r2SCAN+rVV10 run on Ti-site-substituted CaTiO3 in the perovskite structure (1 Hf per 8 f.u.), P1, fully optimized at zero pressure (remark: not checked against measurements) finished: average bond length dav of Ca = 2.458 Å, shortest Ca bond length = 2.293 Å, effective coordination number (ECN) of calcium = 7.4, largest calcium shift from the ideal position = 0.29 Å, average bond length dav of Ti = 1.954 Å, shortest Ti bond length = 1.890 Å
transition-state theory on rev-vdW-DF2//r2SCAN+rVV10 run on methylated amorphous SiO2 (a model of SiOCH), with 2.8 Si-CH3 and 1.4 OH per nm², tricarbonyl(cycloheptatriene)molybdenum adsorbed, 1.45 nm² cell (remark: not checked against measurements; one patch of a glass that a learned potential made; the slab may have a lower form) finished: Arrhenius activation energy for molecular desorption (250 °C) = 0.61 eV, base-10 logarithm of the rate constant for desorption of the intact molecule in s⁻¹ at 150 °C = 11.2, base-10 logarithm of the rate constant for desorption of the intact molecule in s⁻¹ at 250 °C = 12.6
ωB97M-V//r2SCAN+rVV10 run on β-ZrF4(100), reaction Zr* + 4 F* + C2H6(g) → Zr vacancy + ZrF3(C2H5)(g) + HF(g) at a top Zr atom (originally bonded to 6 F), 1.54 nm² cell (remark: r2SCAN+rVV10 missed its lab check on which materials etch) finished: ΔE_overall per atom removed = 5.90 eV
optB88-vdW//rev-vdW-DF2 run on AlF3(a) → AlF2(a) + F(a) on the Ru(0001) facet (remark: this method puts whole depositions too far uphill) finished: reaction energy for separately adsorbed reactants and products = 0.93 eV
harmonic transition-state theory on r2SCAN+rVV10//rev-vdW-DF2 run on RhF5(a) → RhF4(a) + F(a) on the Rh(111) facet (remark: the same calculation in rev-vdW-DF2 missed its lab check on barriers; the slab's lower magnetic state isn't used) finished: lg(k_fwd/s⁻¹) at 200 °C = 8.5, lg(k_fwd/s⁻¹) at 300 °C = 9.4, lg(k_fwd/s⁻¹) at 400 °C = 10.0, log10 of the site-normalized backward rate constant in s⁻¹ at unit coverages, 300 °C = 1.5
DD-PBE0 on HSE06 geometries run on monoclinic HfO2, N–F defect pair (N_i–F_O), charge +1, spin 1/2, on the O site with 3 Hf at a mean 2.08 Å, about C1 symmetry, nucleus: F with 3 Hf at 2.15 to 2.26 Å and 1 O at 2.45 Å, part of the defect, 2.54 Å from the atom with the most spin (remark: this charge is never the stable one) finished: ¹⁹F isotropic hyperfine interaction A_iso = 1.11 MHz, anisotropic ¹⁹F hyperfine constant b (A∥ = a + 2b) = 6.41 MHz, site spin magnetisation (Voronoi-cell integration) = 0.002 electrons
r2SCAN+rVV10 run on Si2N2O in the amorphous state, reaction Si-N + HBr → Si-Br + H-N of one molecule with one Si-N bond, at one 1.75 Å bond picked as typical, with the attacked Si bonded to 2 O and 2 N, and the leaving N to 3 Si at angles of 131° and 132° to the bond, with the molecule beside it, before it reacts (remark: a learned potential made the glass) finished: atoms-in-molecules (AIM) charge on the Si undergoing attack = 3.18 e, net Bader charge on the departing N = -2.27 e, Bader charge of the molecule-derived Br = -0.16 e, Bader charge on the transferred H atom = 0.14 e
ωB97X-D3(BJ) run on gaseous Zn(nBu)⁺, singlet, cation of: butylzinc finished: Hirshfeld charge q(Zn) = 0.73 e, Hirshfeld charge on the butyl ligand = 0.27 e
B3LYP-D4/C-PCM with no outer waters run on aqueous [NbOF5]²⁻, octahedral, singlet finished: harmonic frequency of the highest-energy normal mode = 878 cm⁻¹
PBE0-D3(BJ)//ωB97X-D3(BJ) run on the gas-phase dissociation IrCl(PF3)2 → Ir(PF3)2 + Cl (remark: not checked against measurements) finished: D_0 = 4.45 eV
r2SCAN on HSE06 geometries run on wurtzite AlN in P6_3mc, no. 186, vacancy–O defect pair (VAl–ON), charge -1, spin 1/2, about C1 symmetry, nucleus: N with 3 Al at 1.80 Å, 3.45 Å from the atom with the most spin (remark: in a test radical the isotropic part was over 25% off the all-electron value) finished: isotropic hyperfine parameter A_iso of ¹⁴N = 6.85 MHz, nitrogen-14 anisotropic hyperfine parameter (A∥ − a)/2 = 4.13 MHz
rev-vdW-DF2 run on the reaction Ti(CH3)* + H* → Ti* + CH4* on Si-terminated C54-TiSi2(111) (remark: this method missed its lab check; the saddle is only one stage's, and another may be higher; DFT didn't follow the whole path) finished: activation barrier from reactants adsorbed at infinite separation = 0.39 eV